When the (2 0 1) facet of Ga$_2$GeI$_8$ [C2/m] is calculated with r²SCAN+rVV10, the surface energy is 0.15 J/m².
We ran r2SCAN meta-GGA on ZnNi2WO6 [R3] and found that its calculated direct band gap is 2.10 eV.
We ran r2SCAN meta-GGA on BiScO3 [R3c] (remark: with spin-orbit coupling) and found that its formation energy with respect to competing phases is 33 meV per atom.
We ran RPBE on the (10$\bar{1}$0) facet of HoRhSn [P$\bar{6}$2m] and found that its ΔE$_{ads}$(CO) at the RPBE level is -1.52 eV.
When ordered CdSe$_{0.5}$S$_{0.5}$ [Pna2$_1$] is calculated with HSE06 hybrid DFT, the calculated direct band gap is 1.89 eV.
When the (11-1) surface of YMn8Fe4 [Cm] is calculated with r2SCAN meta-GGA, the surface energy is 1.82 J/m².
When a neutral vacancy on the selenium sublattice (VSe) in chalcopyrite AlCuSe$_2$ (Se-rich conditions) is calculated with r2SCAN meta-GGA, the defect formation energy is 3.45 eV.
We ran r2SCAN meta-GGA on BiPtSe [P2$_1$3] and found that its cell volume per atom is 22.9 A^3/atom.